a WFe$_2$Al(110) slab [P4/mmm, No. 123] (4.0 Å film) was studied in r2SCAN+SOC, where its specific surface energy equals 2.15 J m⁻².

A platinum-on-cobalt substitution in Ru$_3$CoRh$_2$Al$_6$ [Cmmm, No. 65] (1 in 4) was studied in DFT-HSE06, where its average DOS within approximately ±0.4 eV of the Fermi level equals 0.261 states/eV per atom.

Si substituting for Ga in GaAl2AsSb2 [I-4m2] (1 in 5) was studied in DFT-HSE06 (remark: doubtful: it includes the strain energy of another functional's geometry), where its energy of substitution equals 1.83 eV.

Within DFT-r2SCAN, the (010) surface of Hf2PtAu [P21/m] (8.7 Å film) is found to have a workfunction of 4.20 eV.

Within vdW-DF, a VInF$_3$(010) slab [C2/m, No. 12] (8.0 Å film) is found to have a workfunction of 3.74 eV.

Ta3TiV4Si4 [I4mm] was studied in MS1 (remark: doubtful: it includes the strain energy of another functional's geometry), where its formation energy referenced to the P4/nmm phases of TaVSi and TiVSi equals -13.49 meV/atom.

Within DFT-HSE06, Fr$_6$Ga$_8$Sn [Cm, No. 8] (middle pair) (remark: doubtful: it includes the strain energy of another functional's geometry) is found to have a binding energy E$_b$ of the defect pair (negative for attraction) of 0.234 eV.

A neutral selenium vacancy (site 3 of 4) in Pb$_7$SnSe$_8$ [P-1, No. 2] (32-atom cell) was studied in evGW@r2SCAN, where its computed largest energy gap near the Fermi level equals 0.299 eV and its computed HOMO-LUMO energy gap ΔE$_{HL}$ equals 0.299 eV.

Within HSEsol, an Ag$_8$In(001) slab [I4/mmm, No. 139] (4.1 Å film) (remark: doubtful) is found to have an average DOS within approximately ±0.2 eV of the Fermi level of 0.287 states/eV per atom.

CdHg$_2$Zn$_2$Te$_5$ [I-4m2, No. 119] was studied in DFT-PBEsol, where its cell volume per atom equals 31.7 A^3/atom.

Within DFT-PBEsol, a neutral titanium vacancy in CaLaTi$_2$O$_6$ [R32, No. 155] (40-atom cell, from the pure elements) is found to have an energy of formation of 4.02 eV.

Within DFT-HSE06, a neutral Cu-on-Ti antisite (6-fold site) in Ti10CuSb5 [C2] (32-atom cell, from the pure elements) (remark: doubtful: it includes the strain energy of another functional's geometry) is found to have an energy of formation of 1.43 eV.

Within DFT-r2SCAN, Sr$_2$CoGe$_2$O$_7$ [P-42$_1$m, No. 113] is found to have a computed HOMO-LUMO energy gap ΔE$_{HL}$ of 1.391 eV.

Within DFT-PBEsol, a Fe$_3$Pt(0001) slab [P6$_3$/mmc, No. 194] (14.9 Å film) is found to have an average DOS within approximately ±0.2 eV of the Fermi level of 1.195 states/eV per atom, a spin polarisation in the vicinity of the Fermi level of -42.92 % and a highest spin moment of any atom of 2.821 μB.

Within r2SCAN+SOC, an YPt$_2$GaGe(100) slab [P4/nmm, No. 129] (4.1 Å film) is found to have an average DOS within approximately ±0.2 eV of the Fermi level of 0.506 states/eV per atom.

Within SCAN+rVV10, a germanium-on-gallium substitution (12-fold site) in HfIrGa$_5$ [P4/mmm, No. 123] (5% Ge) is found to have an average DOS within approximately ±0.4 eV of the Fermi level of 0.342 states/eV per atom.

Co$_5$Pt$_3$Ge$_4$ [Pm, No. 6] was studied in SOGGA (remark: doubtful: it includes the strain energy of another functional's geometry), where its formation energy referenced to the Pnma phases of Co$_2$Ge and Pt$_2$Ge equals 65.53 meV/atom.

An iron-on-ruthenium substitution in layered perovskite Sr$_2$RuO$_4$ [I4/mmm, No. 139] (1 in 5) was studied in PBEsol+DMFT, where its largest screened d-shell local moment in the paramagnetic phase equals 4.583 μB and its max. d-shell μ$_{inst}$ equals 4.625 μB.

The (111) surface of Cu3Sn [Pm-3m] (11.0 Å film) was studied in MS-B86bl (remark: doubtful), where its average DOS within approximately ±0.2 eV of the Fermi level equals 0.340 states/eV per atom.

Within vdW-DF3-opt2, a Zr$_6$Ru$_5$Pd(001) slab [Immm, No. 71] (6.9 Å film) (remark: doubtful: it includes the strain energy of another functional's geometry) is found to have a specific surface energy of 2.30 J m⁻².

an Ir$_4$Rh$_4$Ni(100) slab [I4/mmm, No. 139] (8.0 Å film) was studied in DFT-r2SCAN, where its average DOS within approximately ±0.2 eV of the Fermi level equals 1.421 states/eV per atom.

Within revTPSS, Zr$_4$S$_3$OH$_4$Br$_4$ [R3m, No. 160] is found to have a computed E$_g$ of 2.37 eV.

Within MACE-MPA-0 (machine-learned potential), an YLuO$_3$(0001) slab [R-3, No. 148] (14.9 Å film) is found to have a specific surface energy of 1.39 J m⁻².

Within DFT-r2SCAN, neutral ruthenium on the cobalt site in MnRuCoGa [F-43m, No. 216] (32-atom cell, from the pure elements) (remark: doubtful) is found to have an energy of formation of -0.51 eV.

a ZrNi$_5$B$_2$(100) slab [Immm, No. 71] (5.1 Å film) was studied in HSE03, where its average DOS within approximately ±0.2 eV of the Fermi level equals 0.423 states/eV per atom.

Within PET-OMat-S+D3(BJ) (machine-learned potential), AlGaS2I2 [Pc] is found to have a G$_{VRH}$ of 13.02 GPa, a Young's modulus (Voigt–Reuss–Hill average) of 31.69 GPa, a highest Γ-point phonon frequency of the simulation cell of 426.3 1/cm, a formation energy referenced to the Pmn21 phases of GaSI and AlSI of 0.915 meV/atom and a Voigt-Reuss-Hill Poisson ratio ν$_{VRH}$ of 0.217.

Within MACE-MPA-0 (machine-learned potential), a PdNi$_2$Sn$_4$(10-11) slab [R-3m, No. 166] (10.6 Å film) is found to have a specific surface energy of 0.75 J m⁻².

a Mg$_3$Ir$_2$CuIn$_3$(10-10) slab [P-62m, No. 189] (13.2 Å film) was studied in DFT-PBEsol, where its workfunction equals 4.18 eV.

Within DFT-HSE06, a ruthenium-on-aluminum substitution in rhombohedral LaAlO$_3$ (7.14% Ru) is found to have a computed HOMO-LUMO energy gap ΔE$_{HL}$ of 2.152 eV, a net spin magnetisation per cell of 1 μB and a highest spin moment of any atom of 0.811 μB.

Within r2SCAN+rVV10, Fe$_{10}$CoPd [C2/m, No. 12] is found to have an average DOS within approximately ±0.4 eV of the Fermi level of 0.523 states/eV per atom, a spin polarisation in the vicinity of the Fermi level of -50.15 %, a highest spin moment of any atom of 3.010 μB and a formation energy referenced to the Cmmm phases of Fe$_5$Co and Fe$_5$Pd of 3.785 meV/atom.

The (001) surface of CrB-type SrGe [Cmcm] (10.3 Å film) was studied in DFT (LDA) (remark: doubtful: it includes the strain energy of another functional's geometry), where its specific surface energy equals 0.79 J m⁻².

a Tl$_2$MnSiSe$_4$(100) slab [I-42m, No. 121] (7.9 Å film) was studied in DFT-HSE06 (remark: not the ground state), where its net magnetization equals 0.62 μB/atom.